Simulation summary

When Na2SrPbBr6 (R3) is calculated with WC, the volume is 33.3 Å³/atom.

We ran r2SCAN meta-GGA on Cu6TaVSe8 (P-4m2, #115) and found that its density is 5.808 g/cm³, its mean distance to the nearest neighbour is 2.398 Å, its lattice constant a is 7.954 Å, its lattice constant c is 5.626 Å and its mean distance from the Se site to its 4 nearest neighbours is 2.416 Å.

When CoAuCu (P3m1) (+2% biaxial strain in the (11-20) plane) is calculated with DFT-LDA, the density of states within about 0.2 eV of the Fermi level is 1.066 states/eV per atom, the mean Fermi velocity is 3.098 10⁵ m/s, the spin polarisation near the Fermi level is -69.72 % and the largest spin moment on one atom is 1.662 μB.

When CsKBrI (R3m, #160) (uniaxial strain ∥ [0001]: +2%) is calculated with r2SCAN meta-GGA, the energy relative to the unstrained cell is 0.598 meV/atom and the uniaxial stress, positive in tension is 0.212 GPa.

When ZnTl2Se4 (I-4, #82) is calculated with r2SCANh, the calculated smallest direct gap is 1.052 eV.

We ran DFT (PBEsol) on LiAlSn (F-43m) (on the lattice of LiAlGe) and found that its bulk modulus is 107 GPa.

When LaPdGe2Si (I4mm, #107) ((100) in-plane biaxial strain of -2%) is calculated with r2SCAN meta-GGA, the lowest optical phonon at the zone centre (negative if imaginary) is 93.30 cm⁻¹.

We ran r2SCAN+SOC on Ta3ZrC4 (Pmmm, #47) and found that its density of states within about 0.2 eV of the Fermi level is 0.309 states/eV per atom.

When CsLi2VO4 (I-42m, #121) is calculated with r2SCAN meta-GGA, the lowest optical phonon at the zone centre (negative if imaginary) is -76.62 cm⁻¹, the mean electronic relative permittivity is 3.158, the long-wavelength refractive index (mean over directions) is 1.777 and the birefringence (extraordinary less ordinary index) is 0.031.

When MnPd5 (P-62m, #189) is calculated with SevenNet-0 (machine-learned potential) (remark: not the ground state), the bulk modulus is 143 GPa.

We ran HSE06 hybrid DFT on CsLiCdSe2 (I-4m2, #119) and found that its calculated smallest direct gap is 2.639 eV.

We ran HSE06 hybrid DFT on Nb4CSb2P (P-3m1, #164) (remark: without LO-TO splitting) and found that its highest zone-center phonon is 569 cm-1.

We ran HISS on Hf2ZrN (Cmmm, #65) (remark: without LO-TO splitting) and found that its highest zone-center phonon is 642 cm-1.

When SrCuSi (P6_3/mmc, #194) is calculated with DFT-LDA, the density of states within about 0.2 eV of the Fermi level is 0.710 states/eV per atom.

We ran r2SCAN meta-GGA on Nb2B (R3m) (on the lattice of Zr2B) and found that its mean distance to the nearest neighbour is 2.506 Å and its mean distance from the Nb site to its first shell of neighbours is 2.999 Å.

We ran LAK on GeSn3Te3Se (Amm2) (remark: doubtful: it includes the strain energy of another functional's geometry) and found that its formation energy is -0.13 eV/atom.

We ran vdW-DF on VAg (P4/nmm) and found that its density of states within about 0.2 eV of the Fermi level is 0.929 states/eV per atom.

We ran WC on Sn2ReMoS8 (P3m1) and found that its calculated band gap is 0.00 eV.

We ran HSE06 hybrid DFT on PbSi3Ge4 (R3m, #160) and found that its formation energy is 0.16 eV/atom.

We ran HISS on MoNiCu2 (P4mm, #99) and found that its volume is 12.3 Å³/atom.

When InSbS4 (I-4, #82) is calculated with DFT (PBEsol), the lowest optical phonon at the zone centre (negative if imaginary) is 57.22 cm⁻¹, the mean electronic relative permittivity is 6.208 and the long-wavelength refractive index (mean over directions) is 2.492.

We ran MACE-MPA-0 (machine-learned potential) on Sc3AlN4 (Pm-3m) (at 15 GPa) and found that its volume is 10.2 Å³/atom.

We ran OFR2 on Y3As2Bi (P-3m1, #164) ((0001) in-plane biaxial strain of -1.6%) and found that its density of states within about 0.2 eV of the Fermi level is 0.212 states/eV per atom, its energy relative to the unstrained cell is 5.609 meV/atom and its mean in-plane stress, positive in tension is -1.993 GPa.

When Ti6PtAg (Pm-3, #200) is calculated with HSE06 hybrid DFT (remark: doubtful: it includes the strain energy of another functional's geometry), the formation energy is -0.31 eV/atom.